Formula & Case & Method & Remark & +2/+1 CTL relative to the Si$_{0.25}$Ge$_{0.75}$ VBM [eV] & +2/0 CTL relative to the Si$_{0.25}$Ge$_{0.75}$ VBM [eV] & +1/0 CTL relative to the Si$_{0.25}$Ge$_{0.75}$ VBM [eV] \\
\hline
Ge dangling bond (backed by two Ge and one Si) with B in place of the Ge near the interface of SiO2 on relaxed Si0.25Ge0.75(001) & 0.5 Å into the Si0.25Ge0.75 from interface 2 & HISS & one site in one model; one charge is only metastable; the same calculation in HSE06 missed its lab check & -0.29 & -1.45 & -2.62 \\